ωB97M-V/SMD//B3LYP-D4 with no outer waters and a literature proton hydration energy gives the reaction [Hf(HPO4)(H2O)6]²⁺ ⇌ [Hf(HPO4)(OH)(H2O)4]⁺ + H2O + H⁺ in aqueous solution (ligand, in any protonation state: phosphate) (remark: this method missed its lab check; the method's mean absolute error on like measurements is 4.1 log units) a pKa value at 25 °C of -5.2 and a standard-state reaction Gibbs free energy (25 °C) of -29.8 kJ mol⁻¹. LC-ωPBE-D3(BJ)/SMD//B3LYP-D4 with no outer waters and a literature proton hydration energy gives the loss of H⁺ from [Ru(C2H7NO)(H2O)4]²⁺ with uptake of H2O, giving [Ru(C2H7NO)(OH)(H2O)4]⁺ in aqueous solution (ligand, in any protonation state: ethanolamine) (remark: the same calculation in ωB97M-V/SMD missed its lab check; the method's mean absolute error on like measurements is 4.1 log units) a pKa value at 25 °C of 13.9. ωB97M-V/SMD//B3LYP-D4 with 12 explicit outer waters predicts that the acid dissociation [Ge(C2O4)2(H2O)2] ⇌ [Ge(C2O4)2(OH)(H2O)]⁻ + H⁺ in water (ligand, in any protonation state: oxalate) (remark: this method missed its lab check; the method's mean absolute error on like measurements is 1.6 log units) has a pKa value at 25 °C of 2.1 and a standard-state reaction Gibbs free energy (25 °C) of 12.2 kJ mol⁻¹. DLPNO-CCSD(T)/CBS//B3LYP-D4 plus ωB97M-V/SMD solvation with no outer waters and a literature proton hydration energy gives [Pd(HSO4)(H2O)3]⁺(aq) = [Pd(SO4)(H2O)3](aq) + H⁺(aq) (ligand, in any protonation state: sulfate) (remark: the same calculation in ωB97M-V/SMD missed its lab check; the method's mean absolute error on like measurements is 4.4 log units) a pKa value at 25 °C of -6.6. ωB97M-V/SMD//B3LYP-D4 with no outer waters and a literature proton hydration energy predicts that the acid–base equilibrium [Ce(H3SiO4)(H2O)7]³⁺ ⇌ H⁺ + [Ce(H3SiO4)(OH)(H2O)6]²⁺ in aqueous medium (ligand, in any protonation state: silicate) (remark: this method missed its lab check; the method's mean absolute error on like measurements is 4.1 log units) has a pKa value at 25 °C of -3.9 and a standard-state reaction Gibbs free energy (25 °C) of -22.4 kJ mol⁻¹. r2SCAN-D4/SMD//B3LYP-D4 with no outer waters and a literature proton hydration energy predicts that the acid–base equilibrium [Au(C2H8N2)(H2O)2]³⁺ ⇌ H⁺ + [Au(C2H8N2)(OH)(H2O)]²⁺ in aqueous medium (ligand, in any protonation state: ethylenediamine) (remark: the same calculation in ωB97M-V/SMD missed its lab check; the method's mean absolute error on like measurements is 4.0 log units) has a pKa value at 25 °C of -10.7. ωB97M-V/C-PCM//B3LYP-D4 with no outer waters and a literature proton hydration energy predicts that the aqueous equilibrium [Sn(C2HO4)(H2O)3]⁺ ⇌ [Sn(C2O4)(H2O)2] + H2O + H⁺ (ligand, in any protonation state: oxalate) (remark: the same calculation in ωB97M-V/SMD missed its lab check) has a pKa value at 25 °C of -6.8. LC-ωPBE-D3(BJ)/SMD//B3LYP-D4 with no outer waters and a literature proton hydration energy gives the aqueous equilibrium [Fe(C2H5O7P2)(H2O)4]⁻ ⇌ [Fe(C2H4O7P2)(H2O)4]²⁻ + H⁺ (ligand, in any protonation state: 1-hydroxyethane-1,1-diphosphonate) (remark: the same calculation in ωB97M-V/SMD missed its lab check; the method's mean absolute error on like measurements is 4.1 log units) a pKa value at 25 °C of 11.5.